Computed values

Crystal & Space group & Case & Theory & Result \\
\hline
Sc4In2O & I4/mmm & - & r2SCAN meta-GGA & optical reflectivity R at 450 nm 44 %; optical reflectivity R at 550 nm 43 %; optical reflectivity R at 633 nm 52 %; optical reflectivity R at 650 nm 52 % \\
TaNb2Si6 & C222 & - & r2SCAN meta-GGA & stiffness matrix element C44 147 GPa; stiffness matrix element C55 147 GPa; stiffness matrix element C66 153 GPa \\
NbRhIrZn & F-43m & 193Ir Mössbauer parameters & r2SCAN meta-GGA & isomer shift (IS) at the Ir site relative to Ir metal 0.65 mm/s; QS(Ir) 0.00 mm/s \\
Li4FeSiO6 & C2 & - & r2SCAN+U & CBM effective mass 10.00 m0 \\